Ga2Te3 in Cc / DFT (PBE) / volume: 33.6 Å³/atom
Cd3Tl in R-3m / DFT (PBEsol) / density of states within about 0.2 eV of the Fermi level: 0.332 states/eV per atom
cuprite-type Ag2O / DFT (PBE) / density: 6.915 g/cm³ / mean distance to the nearest neighbour: 2.083 Å / lattice constant a: 4.810 Å / mean distance from the Ag site to its 2 nearest neighbours: 2.083 Å; vs observed: density = 7.14 g/cm³ (cubic, 289.65 K), a = 4.69 Å (cuprite)
Zr3GeO8 in Cm / DFT (PBEsol) / calculated band gap: 3.60 eV
ordered Ge0.0625Si0.9375 in Amm2, +1.5% equibiaxial strain in (010) / DFT (r2SCAN) (remark: doubtful) / mean electron mass: 0.50 m_e
ZnBiF6 in R-3, -1.2% uniaxial strain along [0001] / DFT (PBE) / volume: 17.2 Å³/atom
FeMn2Sn2 in Pnma / DFT (PBE) / energy of formation: 0.05 eV/atom
ordered Hg0.5Zn0.5Cl2, two-dimensional structure / DFT (LDA) / electron affinity: 4.85 eV
Sc2InBN4 in P3m1 / GW (G0W0@PBE) / calculated band gap: 1.67 eV
ordered Al0.5In0.5 in Fd-3m / r2SCAN+rVV10 (remark: doubtful: it includes the strain energy of another functional's geometry) / energy of formation: 0.23 eV/atom
ordered Sn1.5Ge0.5SiN4 in Pm, P = 6 GPa / DFT (LDA) / volume: 12.5 Å³/atom
Na2PdI6 in Fm-3m / PET-OMat-S (machine-learned potential) / energy of formation: -0.66 eV/atom